{"formula": "Gd₂ZnO₄", "sg": "C2/m", "case": "neutral vacancy on the Gd sublattice (site 2 of 2), 28-atom cell, from the pure elements", "xc": "SOGGA", "remark": "doubtful: it includes the strain energy of another functional's geometry", "defect formation energy [eV]": 12.87}
{"formula": "LiTl2TiCl6", "sg": "R-3", "case": "(10-10) surface, 8.0 Å film", "xc": "r2SCAN+rVV10", "remark": "doubtful: the smearing may have much effect on the result", "conduction band minimum below the vacuum level [eV]": 4.52}
{"formula": "Ag₅Al", "sg": "Pmmn", "xc": "HSE06 hybrid DFT", "D(E) averaged from about 0.4 eV below to about 0.4 eV above EF [states/eV per atom]": 0.255}
{"formula": "ZrCoBC", "sg": "P4/nmm", "case": "(100) surface, 5.0 Å film", "xc": "r2SCAN meta-GGA", "workfunction [eV]": 4.31}
{"formula": "RuCo₃CuAl₃", "sg": "P4mm", "case": "neutral Ru-on-Al antisite (next to 8 Al, 4 Co, 1 Cu and 1 Ru), 32-atom cell", "xc": "r2SCAN meta-GGA", "mean outward relaxation of the nearest neighbours around the defect [Å]": 0.000, "largest displacement of a host atom [Å]": 0.141}
{"formula": "Ca2C2At", "sg": "C2/c", "case": "(010) surface, 8.5 Å film", "xc": "PET-MAD-S 1.6 (machine-learned potential)", "surface energy γ [J/m2]": 0.67}
{"formula": "Pt₃Al", "sg": "I4/mcm", "case": "Pt-site Ni (site 1 of 2), 1 in 24", "xc": "HSE06 hybrid DFT", "remark": "doubtful: it includes the strain energy of another functional's geometry", "energy of substitution [eV]": 0.62}
{"formula": "Mg₈Au₃Bi₂", "sg": "Cmmm", "case": "(010) facet, 14.6 Å film", "xc": "WC", "calculated Eg [eV]": 0.00}
{"formula": "Zr₃SnN", "sg": "Cmcm", "case": "(100) facet, 3.4 Å film", "xc": "r2SCAN meta-GGA", "calculated Eg [eV]": 0.00}
{"formula": "In₅AlNP₅", "sg": "Cm", "case": "neutral vacancy on the In sublattice (site 1 of 5), 24-atom cell", "xc": "DFT (PBEsol)", "remark": "doubtful: it relaxed to a cell whose proportions differ from the given one's by over 8%", "total spin moment per cell [μ_B]": 1.962, "max. atomic spin moment ms [μ_B]": 0.490}
{"formula": "B11 TiAu", "sg": "P4/nmm", "case": "Ti-site Ga, 1 in 16", "xc": "r2SCAN meta-GGA", "D(E) averaged from about 0.4 eV below to about 0.4 eV above EF [states/eV per atom]": 0.571}
{"formula": "wolframite-type FeVO4", "sg": "P2/c", "case": "(001) surface, 7.1 Å film", "xc": "PBEsol+U", "remark": "not the ground state", "magnetic moment per atom [μ_B/atom]": 0.83}
{"formula": "Cd₅HgS₃Se₃", "sg": "P3m1", "case": "neutral Cd-on-Hg antisite, 48-atom cell", "xc": "HSE06 hybrid DFT", "calculated largest spacing between adjacent energy levels near the Fermi level [eV]": 1.195, "calculated energy gap between occupied and unoccupied states [eV]": 1.195}
{"formula": "La₂Ag₃Zn₄In", "sg": "P4̄m2", "case": "neutral In-on-Ag antisite (5-fold site), 30-atom cell", "xc": "BEEF-vdW", "D(E) averaged from about 0.4 eV below to about 0.4 eV above EF [states/eV per atom]": 0.693}
{"formula": "KSnH", "sg": "P-1", "case": "As substituting for Sn, 1 in 12", "xc": "DFT (PBEsol)", "energy of substitution [eV]": 0.27}
{"formula": "La₂TaN₃O", "sg": "Immm", "case": "neutral vacancy on the Ta sublattice, 35-atom cell", "xc": "DFT (PBEsol)", "remark": "doubtful: the cell isn't fully relaxed", "total spin moment per cell [μ_B]": 0.777, "max. atomic spin moment ms [μ_B]": 0.387}